DFT results

At the r²SCAN molecular dynamics level, the recoil ejection of In from the surface of bare InP(110) (kick along the outward normal to the In atom, which has 3 In-P bonds to the surface and lies 0.64 Å below the highest atom, 1.47 nm² cell at 0 K, one trajectory after a recoil of 6.812 eV) shows a height of the In atom above its initial position at 139.29 fs of 3.54 Å, a height of the In atom above its initial position at 168.51 fs of 4.07 Å, a height of the In atom above its initial position at 197.73 fs of 4.52 Å and a height of the In atom above its initial position at 235.29 fs of 5.03 Å.